Simulation summary

neptunium dodecaboride(001) slab (Fm-3m), 7.4-Å-thick slab | LDA (remark: doubtful: it includes the strain energy of another functional's geometry) | E_surf: 4.2 J/m²
PdAuBi4(010) slab (P21/c), 6.8-Å-thick slab | r²SCAN | E_surf: 0.5 J/m²
CsK2Au2(100) slab (Cmc21), 10.3-Å-thick slab | PBEsol | E_surf: 0.2 J/m²
double perovskite La2NiTiO6(010) slab, 5.5-Å-thick slab | WC (remark: doubtful: it includes the strain energy of another functional's geometry) | E_surf: 1.3 J/m²
Au4Ag3(001) slab (Immm), 10.0-Å-thick slab | LDA (remark: doubtful: it includes the strain energy of another functional's geometry) | E_surf: 1.7 J/m²
SrCaAu2Ga2(11-20) slab (P-3m1), 6.8-Å-thick slab | r²SCAN | E_surf: 1.0 J/m²
Au5Zn2Al2 (C2/m), (110) surface, 8.2 Å film | rev-vdW-DF2 (remark: doubtful: it includes the strain energy of another functional's geometry) | E_surf: 1.0 J/m²
Y6BSe3S2(010) slab (C2/m), 5.9-Å-thick slab | PBEsol | E_surf: 1.0 J/m²
KAuCl2(100) slab (C2/m), 12.2-Å-thick slab | r²SCAN | E_surf: 0.1 J/m²
MoAl4(001) slab (I4/m), 10.5-Å-thick slab | r²SCAN | E_surf: 1.9 J/m²
Mn4GaC2As(11-20) slab (P-6m2), 4.4-Å-thick slab | LDA (remark: doubtful: it includes the strain energy of another functional's geometry) | E_surf: 2.4 J/m²
FeW3(110) slab (Fm-3m), 4.4-Å-thick slab | EAM (force field) | E_surf: 2.5 J/m²
FeCo2Al8 (Immm), (001) surface, 5.3 Å film | PBEsol (remark: not the ground state) | E_surf: 1.9 J/m²
NiAu2(110) slab (I4/mmm), 8.0-Å-thick slab | LDA (remark: doubtful: it includes the strain energy of another functional's geometry) | E_surf: 2.1 J/m²
V4Cr(10-11) slab (R-3m), 13.8-Å-thick slab | HSEsol (remark: doubtful: it includes the strain energy of another functional's geometry) | E_surf: 3.2 J/m²
TiVFeCo(110) slab (F-43m), 4.1-Å-thick slab | PBEsol | E_surf: 2.3 J/m²
Sr2HfTe4(010) slab (Pbam), 6.6-Å-thick slab | PBEsol | E_surf: 0.5 J/m²
InB2P2As(11-20) slab (P3m1), 7.0-Å-thick slab | SCAN+rVV10 (remark: doubtful: it includes the strain energy of another functional's geometry) | E_surf: 0.6 J/m²
Y3Te2Se(100) slab (I4/mmm), 8.4-Å-thick slab | r2SCAN+SOC (remark: doubtful: it includes the strain energy of another functional's geometry) | E_surf: 0.8 J/m²
Pb2SnS2Te(11-20) slab (P-3m1), 8.5-Å-thick slab | SG4 | E_surf: 0.3 J/m²
EuIrSn2(010) slab (Cmcm), 11.0-Å-thick slab | HSE06 (remark: doubtful: it includes the strain energy of another functional's geometry) | E_surf: 0.7 J/m²
Pd8InSn2(001) slab (Immm), 12.1-Å-thick slab | PBEsol | E_surf: 1.6 J/m²
Pd7Au3(100) slab (C2/m), 14.0-Å-thick slab | MACE-MPA-0 (machine-learned potential) | E_surf: 1.4 J/m²
NbFeGe(010) slab (Pnma), 7.6-Å-thick slab | vdW-DF (remark: doubtful: it includes the strain energy of another functional's geometry) | E_surf: 1.7 J/m²
HfIrAl2 (Cmcm), (010) surface, 19.1 Å film | r²SCAN | E_surf: 1.9 J/m²
Y3Au2Ag3 (P-62m), (10-10) surface, 12.8 Å film | r²SCAN | E_surf: 1.4 J/m²
TiRuSi (Pnma), (100) surface, 12.1 Å film | PET-MAD-S 1.6 (machine-learned potential) | E_surf: 2.7 J/m²
IrIn (C2/m), (010) surface, 4.4 Å film | LDA (remark: doubtful: it includes the strain energy of another functional's geometry) | E_surf: 1.6 J/m²
C40 TaSi2 (P6422), (11-20) surface, 10.3 Å film | HSE06 (remark: doubtful: it includes the strain energy of another functional's geometry) | E_surf: 2.5 J/m²
YTi2Rh3 (P4/mmm), (101) surface, 8.8 Å film | r2SCAN+SOC (remark: doubtful: it includes the strain energy of another functional's geometry) | E_surf: 2.1 J/m²
HfCoAl(10-10) slab (P-62m), 5.9-Å-thick slab | HSE06 (remark: doubtful: it includes the strain energy of another functional's geometry) | E_surf: 2.3 J/m²
B2CS(110) slab (I-42d), 10.2-Å-thick slab | HSE06 | E_surf: 1.8 J/m²